* alpha-quartz SiO₂ (space group P3₂21), As-Mg pair (As_Si–Mg_Si), charge 0, spin 1/2, about C1 symmetry, nucleus: Si with 4 O at 1.61 to 1.63 Å, 3.77 Å from the atom with the most spin: HSE (remark: HSE06, which gave the structure, may spread the hole too far; the isotropic part lacks core polarization) ²⁹Si principal hyperfine coupling constant (smallest in magnitude) 12.5 MHz, middle principal silicon-29 HFC value by magnitude 16.3 MHz, silicon-29 hyperfine interaction along the principal axis of strongest coupling 16.4 MHz
* vapor-phase conversion of RhH(CO)₃ into RhH₂(SiHCl₂)(CO)₃ via SiH₂Cl₂ oxidative addition: collision-limit rate theory on CCSD(T)//ωB97X-D3(BJ) (remark: the same calculation in ωB97M-V missed its lab check on rates; no saddle was found, and the real rate may be far lower; may be far slower at low pressure) log10 rate constant (upper bound, cm3 molecule-1 s-1, 100 °C, high-P limit) -9.6, log10 rate constant (upper bound, cm3 molecule-1 s-1, 200 °C, high-P limit) -9.5, log10 rate constant (upper bound, cm3 molecule-1 s-1, 300 °C, high-P limit) -9.5, log10 rate constant (upper bound, cm3 molecule-1 s-1, 400 °C, high-P limit) -9.6